DFT results

GGA-PBE predicts that orthorhombic BaCrHO<sub>2</sub> in Cmcm has a ρ of 5.73 g cm⁻³, an energy relative to the most stable decomposition products of -22 meV/atom and a cohesive energy of 4.71 eV/atom. r2SCAN+U gives rhombohedral MnTcCl<sub>6</sub> in R-3 a ρ of 3.35 g cm⁻³ and an energy relative to the most stable decomposition products of 58 meV/atom. GGA-PBE predicts that quaternary Heusler VMnCoAl has an enthalpy of formation of -0.38 eV/atom. HSE06 hybrid DFT predicts that Pb(OH)2 in Cmc21 has a computed bandgap energy of 4.09 eV. a learned potential, quasi-harmonic to first order, on a structure that the potential relaxed and DFT didn't predicts that tetragonal Sc<sub>4</sub>Hf<sub>3</sub>Os<sub>5</sub> in P4/mmm has an α<sub>L</sub> (directional avg., 300 K, ML potential) of 5.4 ppm/K, an average coefficient of linear thermal expansion between 300 and 1000 K from a machine-learned interatomic potential of 5.7 ppm/K, a MLIP-predicted mode-averaged Gruneisen parameter at T = 300 K of 0.97, a constant-volume temperature derivative of pressure at 300 K from a machine-learned force field of 2.06 MPa/K, a MLIP-predicted coefficient of thermal expansion α<sub>a</sub> at 300 K of 4.9 ppm/K and a linear thermal expansivity parallel to b at T = 300 K (machine-learned force field) of 4.9 ppm/K. r2SCAN meta-GGA gives cubic HfNiIr<sub>2</sub> in Fm-3m a ρ of 17.02 g cm⁻³, an energy relative to the most stable decomposition products of 272 meV/atom, a cohesive energy of 6.78 eV/atom and an electronic DOS g(E<sub>F</sub>) of 0.59 per eV per atom. r2SCAN meta-GGA predicts that SrBe2TiO5 in R3m has a net magnetization of 0.00 Bohr magnetons per atom. GGA-PBE gives rhombohedral ZnMnO<sub>3</sub> in R-3 a ρ of 5.55 g cm⁻³, an energy relative to the most stable decomposition products of 13 meV/atom and a cohesive energy of 4.46 eV/atom. r2SCAN+rVV10 gives BaSrHf₂Te₆ in Pmn2₁ a ρ of 6.90 g cm⁻³, an energy relative to the most stable decomposition products of 28 meV/atom and a cohesive energy of 4.65 eV/atom. r2SCAN+rVV10 predicts that monoclinic BiSc<sub>2</sub>Se<sub>3</sub>I<sub>3</sub> in P2<sub>1</sub>/m has a ρ of 5.16 g cm⁻³, an energy relative to the most stable decomposition products of 34 meV/atom and a cohesive energy of 3.90 eV/atom. r2SCANh gives Li5CuO3 in P2/m a computed bandgap energy of 2.92 eV. r2SCAN meta-GGA gives hexagonal YMnCo<sub>4</sub> in P6/mmm an average volume per atom of 14.3 A^3/atom.